With r²SCAN+rVV10//rev-vdW-DF2, we obtain for the reaction BH3* → BH2* + H* on Rh(111) precovered with 4.0 Cl per nm² (1.01 nm² cell) (remark: the same calculation in rev-vdW-DF2 missed its lab check on clean surfaces' barriers; any barrier to entering the layer is left out; the slab's lower magnetic state isn't used) a transition-state energy relative to the gas-phase reactant of -2.54 eV. Calculations on the elementary step SiCl3CH3* → CH3* + SiCl3* over the Si termination of hexagonal MoSi2(10-11) with RPBE//rev-vdW-DF2 yield a transition-state energy relative to the gas-phase reactant of 2.50 eV. With r²SCAN+rVV10//rev-vdW-DF2, we obtain for the reaction Ru(PhEt)(chd)* → Ru(cyclo[CH2CHCHCHCHCH])(PhEt)* + H* on Ru(0001) precovered with 1.3 PhEt per nm² (1.59 nm² cell, PhEt: ethylbenzene, chd: 1,3-cyclohexadiene) (remark: the same calculation in rev-vdW-DF2 missed its lab check on clean surfaces' barriers; any barrier to entering the layer is left out) a transition-state energy relative to the gas-phase reactant of -0.80 eV. With r²SCAN+rVV10//rev-vdW-DF2, we obtain for MoOCl4* → MoOCl3* + Cl* on Mo(321) already carrying 10.8 × 10¹⁴ O adatoms/cm² (lateral cell area: 1.11 nm²) (remark: the same calculation in rev-vdW-DF2 missed its lab check on clean surfaces' barriers; the barrier may be too high, as the path starts above the reactants' lowest state; the layer rearranges into a higher form than its reference, and a lower one may exist) a transition-state energy relative to the gas-phase reactant of -2.98 eV and a ΔETS relative to the clean surface (gas-phase reference for both) of 4.55 eV. With RPBE//rev-vdW-DF2, we obtain for IrF6* → IrF5* + F* on Ir(111) already carrying 7.8 × 10¹⁴ Si adatoms/cm² (lateral cell area: 1.03 nm²) (remark: the surface itself rearranges; further bonds break past the saddle) a transition-state energy relative to the gas-phase reactant of -3.51 eV. Calculations on the dissociation of adsorbed AlH(CH3)2 into adsorbed AlH(CH3) and CH3 on Cu-precovered, Al-terminated θ-CuAl2(001) (21.9 Cu/nm²) (lateral cell area: 1.46 nm²) with r²SCAN+rVV10//rev-vdW-DF2 (remark: the same calculation in rev-vdW-DF2 missed its lab check on clean surfaces' barriers; the layer has a lower arrangement that the search missed; the surface itself rearranges; counts from the reactant's rearranged layer; the top may be too high, as its layer is in a higher form than the reactant's; the layer is metastable) yield a transition-state energy relative to the gas-phase reactant of -2.69 eV and a ΔETS relative to the clean surface (gas-phase reference for both) of -1.08 eV. With RPBE//rev-vdW-DF2, we obtain for the reaction HI* → H* + I* on Al/Ni-terminated NiAl(110) precovered with 4.3 I per nm² (lateral cell area: 0.94 nm²) (remark: any barrier to entering the layer is left out) a transition-state energy relative to the gas-phase reactant of 0.42 eV. Calculations on the reaction SiCl3F* → SiCl3* + F* on Si-terminated C49-TiSi2(021) (axes a < c < b) with RPBE//rev-vdW-DF2 (remark: DFT didn't follow the whole path) yield a transition-state energy relative to the gas-phase reactant of 1.06 eV.